DFT results

Mo3Co2N(211) in P4132, top layer Mo, then 2 Mo / r²SCAN / scalar surface stress ½ Tr f (positive if tensile): 1.4 N/m